{"formula": "CuZnV2O7", "sg": "C2", "xc": "r²SCAN and HSE06", "peak electromechanical coupling k² of the shear thickness mode [%]": 1.6, "maximum effective transverse piezoelectric coefficient e31,f [C/m²]": 0.36, "(e31,f²/ε)_max [GPa]": 1.6}